Computed values

[r2SCAN+rVV10] Rb2GeAs2 (space group No. 72): V_zz(Rb) = 4.65 ×10²¹ V/m², asymmetry parameter of the electric field gradient at Rb = 0.59, magnitude of the Rb quadrupole coupling constant = 15.0 MHz, highest Rb NQR frequency = 7.93 MHz, V_zz(Ge) = 0.79 ×10²¹ V/m², asymmetry parameter of the electric field gradient at Ge = 0.87
[r2SCAN meta-GGA] Ca2Rh5ZnB2 (space group No. 127): V_zz(Ca) = 5.26 ×10²¹ V/m², asymmetry parameter of the electric field gradient at Ca = 0.40, magnitude of the Ca quadrupole coupling constant = 5.19 MHz, highest Ca NQR frequency = 1.09 MHz, V_zz(Zn) = 0.88 ×10²¹ V/m², asymmetry parameter of the electric field gradient at Zn = 0.00
[r2SCAN meta-GGA] LiSrN (space group No. 62): V_zz(Li) = 0.41 ×10²¹ V/m², asymmetry parameter of the electric field gradient at Li = 0.08, magnitude of the Li quadrupole coupling constant = 0.399 MHz, highest Li NQR frequency = 0.200 MHz, V_zz(Sr) = -7.95 ×10²¹ V/m², asymmetry parameter of the electric field gradient at Sr = 0.39
[r2SCAN+U] Ca2FeTeO6 (space group No. 2): V_zz(Ca) = -2.83 ×10²¹ V/m², asymmetry parameter of the electric field gradient at Ca = 0.58, magnitude of the Ca quadrupole coupling constant = 2.79 MHz, highest Ca NQR frequency = 0.577 MHz, V_zz(Fe) = 15.1 ×10²¹ V/m², asymmetry parameter of the electric field gradient at Fe = 0.10
[r2SCAN meta-GGA] Pd12AlSn3 (space group P4/mmm): V_zz(Al) = -0.05 ×10²¹ V/m², asymmetry parameter of the electric field gradient at Al = 0.00, magnitude of the Al quadrupole coupling constant = 0.188 MHz, highest Al NQR frequency = 0.056 MHz
[r2SCAN meta-GGA] HfZr2Ni3PdAs4 (space group No. 6): V_zz(Hf) = -9.75 ×10²¹ V/m², asymmetry parameter of the electric field gradient at Hf = 0.68, magnitude of the Hf quadrupole coupling constant = 795 MHz, highest Hf NQR frequency = 162 MHz
[r2SCAN meta-GGA] BaPdSeO6 (space group No. 149): V_zz(O) = -14.8 ×10²¹ V/m², asymmetry parameter of the electric field gradient at O = 0.71, magnitude of the O quadrupole coupling constant = 9.15 MHz, highest O NQR frequency = 2.54 MHz
[r2SCAN meta-GGA] EuFe2Si2 (space group No. 139): V_zz(Eu) = -5.94 ×10²¹ V/m², asymmetry parameter of the electric field gradient at Eu = 0.05, magnitude of the Eu quadrupole coupling constant = 130 MHz, highest Eu NQR frequency = 38.9 MHz, V_zz(Fe) = -1.45 ×10²¹ V/m², asymmetry parameter of the electric field gradient at Fe = 0.12
[r2SCAN meta-GGA] ZrV6Sn6 (space group No. 191): V_zz(Zr) = -1.62 ×10²¹ V/m², asymmetry parameter of the electric field gradient at Zr = 0.57, magnitude of the Zr quadrupole coupling constant = 6.89 MHz, highest Zr NQR frequency = 1.96 MHz, V_zz(V) = -5.57 ×10²¹ V/m², asymmetry parameter of the electric field gradient at V = 0.64
[r2SCAN meta-GGA] La2Ni3RuGa4 (space group No. 115): V_zz(La) = 0.69 ×10²¹ V/m², asymmetry parameter of the electric field gradient at La = 0.60, magnitude of the La quadrupole coupling constant = 3.42 MHz, highest La NQR frequency = 0.706 MHz, V_zz(Ru) = 6.63 ×10²¹ V/m², asymmetry parameter of the electric field gradient at Ru = 0.00
[r2SCAN meta-GGA] Ca6Au2S (space group No. 14): V_zz(S) = 1.18 ×10²¹ V/m², asymmetry parameter of the electric field gradient at S = 0.67, magnitude of the S quadrupole coupling constant = 1.98 MHz, highest S NQR frequency = 1.06 MHz
[r2SCAN+U] Sr2MnReO6 double perovskite: V_zz(Sr) = -3.98 ×10²¹ V/m², asymmetry parameter of the electric field gradient at Sr = 0.78, magnitude of the Sr quadrupole coupling constant = 29.3 MHz, highest Sr NQR frequency = 4.64 MHz, V_zz(Mn) = 1.83 ×10²¹ V/m², asymmetry parameter of the electric field gradient at Mn = 0.16
[r2SCAN meta-GGA] Y3Mg3Rh2Ga (space group No. 189): V_zz(Y) = -4.58 ×10²¹ V/m², asymmetry parameter of the electric field gradient at Y = 0.88, V_zz(Mg) = -0.44 ×10²¹ V/m², asymmetry parameter of the electric field gradient at Mg = 0.37, magnitude of the Mg quadrupole coupling constant = 2.10 MHz, highest Mg NQR frequency = 0.614 MHz
[r2SCAN meta-GGA] Sm2O2(CN2) (space group No. 164): V_zz(C) = -4.17 ×10²¹ V/m², asymmetry parameter of the electric field gradient at C = 0.00, V_zz(O) = -0.56 ×10²¹ V/m², asymmetry parameter of the electric field gradient at O = 0.00, magnitude of the O quadrupole coupling constant = 0.348 MHz, highest O NQR frequency = 0.104 MHz
[r2SCAN+rVV10] C32H28N2O6S2 (space group No. 2): V_zz(N) = -8.28 ×10²¹ V/m², asymmetry parameter of the electric field gradient at N = 0.07, magnitude of the N quadrupole coupling constant = 4.09 MHz, highest N NQR frequency = 3.14 MHz, V_zz(S) = 17.5 ×10²¹ V/m², asymmetry parameter of the electric field gradient at S = 0.61
[r2SCAN meta-GGA] HfV4Ru5 (space group P4/mmm): V_zz(Hf) = -15.0 ×10²¹ V/m², asymmetry parameter of the electric field gradient at Hf = 0.00, magnitude of the Hf quadrupole coupling constant = 1218 MHz, highest Hf NQR frequency = 261 MHz